reaction WH(Cp)* → W(Cp)* + H* on W(110) by rev-vdW-DF2 -> length of the breaking W-H bond in the transition state 2.62 Å, imaginary frequency of the transition state (magnitude, rigid slab) 300 1/cm, net QTAIM charge on the adsorbate in the transition state -0.29 e, ZPVE correction to the forward barrier height -0.05 eV